Simulation summary

H₃BOF₄ (P1̄, no. 2), P = 1.5 GPa / rVV10 / lowest Γ-point phonon frequency excluding acoustic modes (imaginary reported as negative): 87.34 cm-1
Cd2AlBiO6 (R3) / DFT-PBEsol / lowest Γ-point phonon frequency excluding acoustic modes (imaginary reported as negative): 87.18 cm-1
MgRuGa (Pmmm, no. 47), +0.8% (100) biaxial strain / DFT-PBEsol / lowest Γ-point phonon frequency excluding acoustic modes (imaginary reported as negative): 141.2 cm-1
Hf₅BN₄ (I4/m, no. 87) / PET-OMAD-S (machine-learned potential) / lowest Γ-point phonon frequency excluding acoustic modes (imaginary reported as negative): 128.0 cm-1
Ba₂CaRuS₆ (I4/m, no. 87) / SevenNet-l3i5 (machine-learned potential) / lowest Γ-point phonon frequency excluding acoustic modes (imaginary reported as negative): -91.14 cm-1
A15 Ti₃Au / N12 / lowest Γ-point phonon frequency excluding acoustic modes (imaginary reported as negative): 100.2 cm-1
ZnGa₂SiP₄ (I4̄2m, no. 121) / MACE-MPA-0+D3(BJ) (machine-learned potential) / lowest Γ-point phonon frequency excluding acoustic modes (imaginary reported as negative): 96.52 cm-1
InAlSb2 (R3m) / hybrid DFT (HSE06) / lowest Γ-point phonon frequency excluding acoustic modes (imaginary reported as negative): 32.45 cm-1